Calculated properties

At the HSE06 hybrid DFT level, the (100) surface of TiTa2NbC4 in I-4m2 (8.8 Å film) (remark: doubtful: it includes the strain energy of another functional's geometry) shows a surface energy σ of 1.6 J m-2.
According to GGA-PBEsol, a Sr2GeNAs(010) slab in P21/m (3.9 Å thick film) has a surface energy σ of 0.5 J m-2.
According to PET-OMat-S (machine-learned potential), a K2TiBr4I2(001) slab in C2/m (18.7 Å thick film) has a surface energy σ of 0.0 J m-2.
According to HSE06 hybrid DFT, a CdZnSSe(110) slab in Pmn21 (14.0 Å thick film) has a surface energy σ of 0.3 J m-2.
At the r2SCAN meta-GGA level, a Hf2NiP(010) slab in P21/m (7.1 Å thick film) (remark: doubtful: it includes the strain energy of another functional's geometry) shows a surface energy σ of 2.3 J m-2.
At the MACE-MPA-0 (machine-learned potential) level, an Ir4Cu(101) slab in I4/m (6.4 Å thick film) shows a surface energy σ of 2.7 J m-2.
At the GGA-PBEsol level, a Ta3C2(0001) slab in R-3c (9.9 Å thick film) shows a surface energy σ of 3.8 J m-2.
According to r2SCAN+rVV10, an InGaB2As4(010) slab in P1 (5.5 Å thick film) (remark: doubtful: it includes the strain energy of another functional's geometry) has a surface energy σ of 0.8 J m-2.
At the HSE06 hybrid DFT level, an AgZn2GaS4(100) slab in I-42m (5.5 Å thick film) shows a surface energy σ of 0.7 J m-2.
At the DFT-LDA level, the (100) surface of CaPdBN in P4/nmm (16.8 Å film) (remark: doubtful: it includes the strain energy of another functional's geometry) shows a surface energy σ of 1.5 J m-2.
At the HSE06 hybrid DFT level, the (010) surface of Ti2W in P21/m (4.5 Å film) (remark: doubtful: it includes the strain energy of another functional's geometry) shows a surface energy σ of 2.3 J m-2.
At the PET-OMAD-S (machine-learned potential) level, a Ca4Sn2N(001) slab in I41/amd (21.5 Å thick film) shows a surface energy σ of 0.6 J m-2.